DFT results

Bi2MgS4 (space group Pnma), (100) surface plane, another cut | r²SCAN | E_surf 0.29 J/m²
Ni6B5 (space group C2/c), (110) surface, no spin | r²SCAN | E_surf 2.11 J/m²
MgAl2TiO6 (space group R3) | r2SCAN+U | formation energy -3.29 eV atom⁻¹
K2BaSiTe4 (space group P-421c) | r2SCAN+rVV10 | net magnetization 0.00 μ_B/atom
Ac2BiO2 (space group I4/mmm) | r²SCAN | incompressibility 58 GPa
MoTe5O18 (space group Pc) | r2SCAN+rVV10 | net magnetization 0.00 μ_B/atom
KTlTa2Te2O12 (space group Imm2), (001) surface plane | r²SCAN (remark: may be polar) | E_surf 1.14 J/m²
Sr7LaMn8Se8O48 (space group P1) | r2SCAN+U (remark: the magnetic order is undecided) | largest atomic magnetic moment 3.30 μB
Mo3P4 (space group P63/mmc) | r²SCAN | crystal density 6.42 g/cc | cohesion energy 4.97 eV atom⁻¹ | DOS(EF) 0.214 per eV per atom
PdW2N3 (space group P-6m2) | r²SCAN | net magnetization 0.00 μ_B/atom
NbAs2 (niobium diarsenide) (space group C2/m) | r²SCAN | formation energy -0.61 eV atom⁻¹
Ti2PTe2 (space group P-3c1) | r2SCAN+rVV10 | formation energy -1.03 eV atom⁻¹
Sb4TeSe5 (space group P21/c) | r2SCAN+rVV10 | donor level depth EC − ED (hydrogenic model) 2.0 meV | donor Bohr radius 64.7 Å | total (electronic + ionic) dielectric constant ε0 for screening of a point charge 58.3
AlBPN (space group P3m1), (20-21) surface plane | r²SCAN (remark: may be polar) | E_surf 1.69 J/m²
Ta2MoN5 (space group Cmcm) | r2SCAN+rVV10 (remark: the magnetic order is undecided) | net magnetization 0.00 μ_B/atom
Zr5CSb3 (space group P63/mcm), (10-10) surface plane | the study of adsorption in HSE06 (starting from r2SCAN's structures) | adsorption energy E_ads of H at the HSE06 level -0.98 eV
Hf3H2S2 (space group I41/acd) | r²SCAN | net magnetization 0.00 μ_B/atom
Ir3PtSn4 (space group P63/mmc) | r²SCAN | shear modulus 60 GPa | Young's modulus 161 GPa
CsCl-type ruthenium monosilicide (space group Pm-3m), (110) surface plane | r²SCAN | E_surf 1.68 J/m²
RuO2 (ruthenium oxide) (space group I-42d) | r²SCAN | formation energy -0.66 eV atom⁻¹; vs measured: RuO2 (P42/mnm): formation enthalpy = -305 kJ/mol, or -1.054 eV/atom
Hf2TiO6 (space group P212121), (110) surface plane | r²SCAN (remark: perhaps lowered by a distortion) | E_surf 1.06 J/m²
La2MgSi2 (space group Immm) | r²SCAN | net magnetization 0.28 μ_B/atom
titania(B) | HSE06 | theoretical minimum direct band gap 4.65 eV | crystal density 3.75 g/cc | energy above the lowest-energy combination of other phases -159 meV atom⁻¹; vs measured: density = 3.73 g/cm³ (TiO2(B), monoclinic); TiO2 (anatase, I41/amd): smallest direct gap = 3.5 eV
MnAs2O6 (space group P-31m) | r²SCAN | average volume per atom 10.4 Å³ per atom